Computed values

DFT (r2SCAN) gives Li2Ga2GeS6 in Fdd2 an electronic dielectric constant of 4.65, an ionic dielectric constant of 4.64, a refr. index of 2.16, a birefringence of 0.071, a below-gap reflectance of 0.134 and an electronic part of the polarisability (αel) of 31.4 Å³ per formula unit.

HSE06 with spin–orbit coupling predicts that p-type transport in silver bismuth chromium oxide (AgBiCr4O14) in #79 (remark: The holes are so heavy that they may hop rather than move in bands, which the calculation assumes) has an absolute Seebeck coefficient S(T = 600 K) at doping level N = 1e+18 cm⁻³ of 784 uV/K, an absolute Seebeck coefficient S(T = 600 K) at doping level N = 1e+19 cm⁻³ of 586 uV/K, an absolute Seebeck coefficient S(T = 600 K) at doping level N = 1e+20 cm⁻³ of 387 uV/K and an absolute Seebeck coefficient S(T = 600 K) at doping level N = 1e+21 cm⁻³ of 183 uV/K.

DFT (r2SCAN) gives KNaGeO3 in #33 a C11 of 70.6 GPa, a C12 of 35.6 GPa, a C13 of 34.4 GPa, a C22 of 114 GPa, a C23 of 31.1 GPa and a C33 of 75.6 GPa.

DFT (r2SCAN) gives SrZnOTe in P63mc (at 300 K) a force from third-order IFCs as % of that from second-order IFCs at classical thermal displacements of 23, a percentage contribution of four-phonon processes to the scattering of heat-carrying phonons of 11 and a percentage contribution of tunneling to thermal conductivity of 1.

DFT (r2SCAN) gives LaCu3S3 in P-31m a mean La on-site force constant of 131 N/m, a mean Cu on-site force constant of 48 N/m and a mean S on-site force constant of 123 N/m.

r²SCAN with spin–orbit coupling gives p-type transport in tetragonal LiErO2 an absolute Seebeck coefficient S(T = 600 K) at doping level N = 1e+18 cm⁻³ of 796 uV/K, an absolute Seebeck coefficient S(T = 600 K) at doping level N = 1e+19 cm⁻³ of 598 uV/K, an absolute Seebeck coefficient S(T = 600 K) at doping level N = 1e+20 cm⁻³ of 400 uV/K and an absolute Seebeck coefficient S(T = 600 K) at doping level N = 1e+21 cm⁻³ of 207 uV/K.

r²SCAN+rVV10 gives Rb2TiP2 in Ibam (at 600 K) an a-axis lattice thermal conductivity of a single 100 nm grain of 0.51 W/m·K, an intragranular κ_lat along the b axis (grain size 100 nm) of 0.40 W/m·K and a lattice thermal conductivity along the c axis within a single 100 nm grain of 2.0 W/m·K.

HSE06 with spin–orbit coupling predicts that p-type transport in hexagonal BaH2 has an absolute Seebeck coefficient S(T = 600 K) at doping level N = 1e+18 cm⁻³ of 519 uV/K, an absolute Seebeck coefficient S(T = 600 K) at doping level N = 1e+19 cm⁻³ of 322 uV/K, an absolute Seebeck coefficient S(T = 600 K) at doping level N = 1e+20 cm⁻³ of 138 uV/K and an absolute Seebeck coefficient S(T = 600 K) at doping level N = 1e+21 cm⁻³ of 45 uV/K.

DFT (r2SCAN) gives NaGe3P3 in Pmc21 (at 600 K) a median phonon MFP for thermal transport of 12 nm, a median heat-carrier speed of 2.3 km/s and a median phonon scattering time for heat-carrying modes of 5.0 ps.

r²SCAN with spin–orbit coupling gives electrons in the conduction band of LiInSiO4 in #62 an absolute Seebeck coefficient S(T = 300 K) at doping level N = 1e+18 cm⁻³ of -381 uV/K, an absolute Seebeck coefficient S(T = 300 K) at doping level N = 1e+19 cm⁻³ of -193 uV/K and an absolute Seebeck coefficient S(T = 300 K) at doping level N = 1e+20 cm⁻³ of -58 uV/K.

DFT (r2SCAN) predicts that lautite (CuAsS) in #62 has a mean Cu on-site force constant of 74 N/m, a mean As on-site force constant of 166 N/m and a mean S on-site force constant of 149 N/m.

r²SCAN with spin–orbit coupling gives electrons in the conduction band of BaSe2S in #113 a maximum power factor divided by relaxation time at 300 K with a Seebeck coefficient magnitude of at least 100 μV/K of 5.7 ×10¹⁰ W/(m K² s) and a maximum power factor divided by relaxation time at 600 K with a Seebeck coefficient magnitude of at least 100 μV/K of 17 ×10¹⁰ W/(m K² s).

DFT (r2SCAN) gives Cr2HfS4 in C2/m (at 300 K) a force from third-order IFCs as % of that from second-order IFCs at classical thermal displacements of 20, a percentage contribution of four-phonon processes to the scattering of heat-carrying phonons of 5 and a percentage contribution of tunneling to thermal conductivity of 5.

HSE06 with spin–orbit coupling predicts that electrons in the conduction band of Sr3Ga3SbSi2O14 in #150 has an absolute Seebeck coefficient S(T = 600 K) at doping level N = 1e+18 cm⁻³ of -476 uV/K, an absolute Seebeck coefficient S(T = 600 K) at doping level N = 1e+19 cm⁻³ of -282 uV/K and an absolute Seebeck coefficient S(T = 600 K) at doping level N = 1e+20 cm⁻³ of -112 uV/K.

HSE06 with spin–orbit coupling predicts that electrons in the conduction band of Al4CO4 in #36 has an absolute Seebeck coefficient S(T = 600 K) at doping level N = 1e+18 cm⁻³ of -464 uV/K, an absolute Seebeck coefficient S(T = 600 K) at doping level N = 1e+19 cm⁻³ of -270 uV/K and an absolute Seebeck coefficient S(T = 600 K) at doping level N = 1e+20 cm⁻³ of -104 uV/K.

hybrid DFT (HSE06) gives ScCrAsO6 in #102 an electronic dielectric constant of 5.62, a refr. index of 2.37, a birefringence of 0.013, a below-gap reflectance of 0.165 and an electronic part of the polarisability (αel) of 13.2 Å³ per formula unit.

r²SCAN with spin–orbit coupling predicts that LaBiO2Te in #107 (remark: The undoped crystal's own electrons and holes change the coefficient by 10 μV/K or more up to 10¹⁸ per cm³ at 600 K and up to 10¹⁹ at 900 K, and the second set's often at heavier doping and lower temperature too. Those values hang on the gap, and on giving electrons and holes the same relaxation time. r2SCAN usually makes a gap too narrow. HSE06 gives these bands a gap of 1.01 eV) has a thermoelectric power of the undoped crystal parallel to the a axis at 600 K of -146 uV/K, a thermoelectric power of the undoped crystal parallel to the a axis at 900 K of 5 uV/K, a c-axis Seebeck coefficient αc (undoped, T = 600 K) of -713 uV/K and a c-axis Seebeck coefficient αc (undoped, T = 900 K) of -562 uV/K.

r²SCAN+U predicts that tantalum molybdenum oxide (TaMoO5) in #15 (remark: has imaginary modes; without LO-TO splitting) has a top zone-centre optical mode of 931 cm⁻¹.

DFT (r2SCAN) gives SbO(PO4) in #15 (T/K = 300) a phonon frequency below which 50% of the heat is carried of 76 cm⁻¹ and a phonon frequency below which 90% of the heat is carried of 216 cm⁻¹.

DFT (r2SCAN) predicts that magnesium zinc oxide (MgZnO2) in #33 (T/K = 600) has an a-axis lattice thermal conductivity of a single 100 nm grain of 6.3 W/m·K, an intragranular κ_lat along the b axis (grain size 100 nm) of 6.2 W/m·K and a lattice thermal conductivity along the c axis within a single 100 nm grain of 8.1 W/m·K.

r²SCAN+rVV10 gives cesium indium oxide (Cs3InO3) in #14 a highest lattice vibrational frequency of 578 cm⁻¹, a maximum ωLO(Γ) of 577 cm⁻¹, a first moment of the normalized phonon density of states of 183 cm⁻¹, a Debye temp. (from avg. phonon frequency) of 351 K, a widest phononic band gap of 116 cm⁻¹ and a zero-point energy correction of 34.0 meV per atom.

DFT (r2SCAN) predicts that rubidium niobium fluoride (RbNbF6) in #148 has a one-dimensional rms displacement of Rb atoms at 298 K of 0.170 Å, a one-dimensional rms displacement of Nb atoms at 298 K of 0.141 Å and a one-dimensional rms displacement of F atoms at 298 K of 0.194 Å.

r²SCAN with spin–orbit coupling predicts that holes in Ca4MgSi2N6 in Fddd has a maximum power factor divided by relaxation time at 300 K of 17 ×10¹⁰ W/(m K² s), a maximum power factor divided by relaxation time at 600 K of 27 ×10¹⁰ W/(m K² s) and a maximum power factor divided by relaxation time at 900 K of 35 ×10¹⁰ W/(m K² s).

DFT (r2SCAN) predicts that K2Ti(IO3)6 in R-3 (at 300 K) has a force from third-order IFCs as % of that from second-order IFCs at classical thermal displacements of 16, a percentage contribution of four-phonon processes to the scattering of heat-carrying phonons of 9 and a percentage contribution of tunneling to thermal conductivity of 30.

r²SCAN with spin–orbit coupling gives electrons in the conduction band of barium calcium sulfide (BaCa2S3) in #164 an absolute Seebeck coefficient S(T = 300 K) at doping level N = 1e+18 cm⁻³ of -506 uV/K, an absolute Seebeck coefficient S(T = 300 K) at doping level N = 1e+19 cm⁻³ of -310 uV/K, an absolute Seebeck coefficient S(T = 300 K) at doping level N = 1e+20 cm⁻³ of -132 uV/K and an absolute Seebeck coefficient S(T = 300 K) at doping level N = 1e+21 cm⁻³ of -33 uV/K.

r²SCAN and r²SCAN+rVV10 gives tungsten molybdenum telluride (WMo2Te6) in #156 a static εr of 15.0.

DFT (r2SCAN) gives copper scandium tin sulfide (CuScSnS4) in #74 (T/K = 300) a median phonon MFP for thermal transport of 120 nm, a median heat-carrier speed of 2.7 km/s and a median phonon scattering time for heat-carrying modes of 32 ps.

r²SCAN and r²SCAN+rVV10 predicts that CsPrZnTe3 in Cmcm has a highest polar LO phonon frequency of 192 cm⁻¹.

HSE06 with spin–orbit coupling predicts that p-type transport in calcium scandium oxide (CaSc2O4) in #227 has a maximum power factor divided by relaxation time at 300 K of 42 ×10¹⁰ W/(m K² s), a maximum power factor divided by relaxation time at 600 K of 55 ×10¹⁰ W/(m K² s) and a maximum power factor divided by relaxation time at 900 K of 55 ×10¹⁰ W/(m K² s).

DFT (r2SCAN) predicts that LuWO4Cl in #2 (T/K = 600) has a phononic part of the thermal conductivity of 1.5 W/m·K, a lattice thermal conductivity κ_pure of isotopically pure material of 1.5 W/m·K, a lattice thermal conductivity at a crystallite size of 100 nm of 1.3 W/m·K, a lattice thermal diffusivity of 0.65 mm²/s, a volumetric specific heat at constant volume of 2.27 MJ/(m³ K) and a heat-capacity-weighted anharmonic linewidth-to-frequency ratio in percent of 5.9.

r²SCAN+rVV10 gives barium gold tin sulfide (BaAu2SnS4) in #20 (T/K = 300) a force from third-order IFCs as % of that from second-order IFCs at classical thermal displacements of 20, a percentage contribution of four-phonon processes to the scattering of heat-carrying phonons of 13 and a percentage contribution of tunneling to thermal conductivity of 8.

DFT (r2SCAN) gives barium palladium fluoride (BaPdF6) in #148 (remark: without LO-TO splitting) a top zone-centre optical mode of 600 cm⁻¹.